DFT results

With DFT (r2SCAN), we obtain for Li2RhSi2 (space group R-3m) an absorptive part of the interband relative permittivity at 3 eV of 12 and an absorptive part of the interband relative permittivity at 5 eV of 9.3.

With DFT (r2SCAN), we obtain for LaMgPt$_{2}$Al (space group I-4m2) an absorptive part of the interband relative permittivity at 0.5 eV of 93, an absorptive part of the interband relative permittivity at 0.75 eV of 66, an absorptive part of the interband relative permittivity at 1 eV of 39, an absorptive part of the interband relative permittivity at 1.25 eV of 28, an absorptive part of the interband relative permittivity at 1.5 eV of 14 and an absorptive part of the interband relative permittivity at 2 eV of 11.

Calculations on HfRhPdPt (space group Pmmm) with DFT (r2SCAN) yield an absorptive part of the interband relative permittivity at 3 eV of 27 and an absorptive part of the interband relative permittivity at 5 eV of 10.

With DFT (r2SCAN), we obtain for ZrNbHgC (space group P-3m1) an absorptive part of the interband relative permittivity at 0.5 eV of 39, an absorptive part of the interband relative permittivity at 0.75 eV of 33, an absorptive part of the interband relative permittivity at 1 eV of 29, an absorptive part of the interband relative permittivity at 1.25 eV of 26, an absorptive part of the interband relative permittivity at 1.5 eV of 22 and an absorptive part of the interband relative permittivity at 2 eV of 19.

With DFT (r2SCAN), we obtain for NaHoPd$_{6}$O$_{8}$ (space group Pm-3) an absorptive part of the interband relative permittivity at 3 eV of 9.7 and an absorptive part of the interband relative permittivity at 5 eV of 3.2.

With DFT (r2SCAN), we obtain for La2Pd4ZnSi3 (space group P-4m2) an absorptive part of the interband relative permittivity at 3 eV of 8.2 and an absorptive part of the interband relative permittivity at 5 eV of 6.9.

Calculations on Sc$_{6}$Ge$_{2}$Te$_{3}$Se (space group C2/m) with DFT (r2SCAN) yield an absorptive part of the interband relative permittivity at 0.5 eV of 6.3, an absorptive part of the interband relative permittivity at 0.75 eV of 3.5, an absorptive part of the interband relative permittivity at 1 eV of 5.5, an absorptive part of the interband relative permittivity at 1.25 eV of 9.8, an absorptive part of the interband relative permittivity at 1.5 eV of 12 and an absorptive part of the interband relative permittivity at 2 eV of 12.

Calculations on Ca$_{5}$Au$_{2}$Zn (space group I4/mcm) with DFT (r2SCAN) yield an absorptive part of the interband relative permittivity at 0.5 eV of 83, an absorptive part of the interband relative permittivity at 0.75 eV of 45, an absorptive part of the interband relative permittivity at 1 eV of 35, an absorptive part of the interband relative permittivity at 1.25 eV of 27, an absorptive part of the interband relative permittivity at 1.5 eV of 16 and an absorptive part of the interband relative permittivity at 2 eV of 9.8.

With DFT (r2SCAN), we obtain for SrCaZn$_{2}$In$_{2}$ (space group P-3m1) an absorptive part of the interband relative permittivity at 3 eV of 11 and an absorptive part of the interband relative permittivity at 5 eV of 3.7.

Calculations on Y6NSe3S2 (space group C2/m) with DFT (r2SCAN) yield an absorptive part of the interband relative permittivity at 3 eV of 2.7 and an absorptive part of the interband relative permittivity at 5 eV of 6.4.

Calculations on MgRu$_{5}$Ga$_{6}$ (space group Immm) with DFT (r2SCAN) yield an absorptive part of the interband relative permittivity at 3 eV of 12 and an absorptive part of the interband relative permittivity at 5 eV of 8.0.

Calculations on Sc5Zr3 (space group Cmmm) with DFT (r2SCAN) yield an absorptive part of the interband relative permittivity at 3 eV of 11 and an absorptive part of the interband relative permittivity at 5 eV of 4.9.